DFT results

SnBiSbTe4, sheet | PW91 | hole conductivity effective mass (directional harmonic mean) 0.673 mₑ